First-principles data

the orthorhombic Li₂SnO₃(100) surface in Cmc2₁, No. 36 (film 10.1 angstroms in thickness) was studied in PET-MAD-S 1.6 (machine-learned potential), where its surface energy equals 0.72 J/m². the rhombohedral Rh₂Pd₃(101̄1) surface in R3̄m, No. 166 (film 9.4 angstroms in thickness) was studied in hybrid DFT (HSE06), where its density of states within about 0.2 eV of the Fermi level equals 0.909 states/eV per atom. Neutral interstitial O (Oᵢ) in trigonal BaOsFeO₆ in P312, No. 149 (simulation box of 27 atoms) was studied in r2SCAN+rVV10, where its density of states within about 0.4 eV of the Fermi level equals 0.321 states/eV per atom, its spin polarisation near the Fermi level equals -44.17 %, its net spin moment of the cell equals 7.979 μB and its largest spin moment on one atom equals 1.550 μB. Within DFT (PBEsol), a neutral N vacancy defect (Va_N) (next to 6 V) in trigonal HfVGaN in P3̄m1, No. 164 (simulation box of 32 atoms) is found to have a density of states within about 0.4 eV of the Fermi level of 0.528 states/eV per atom.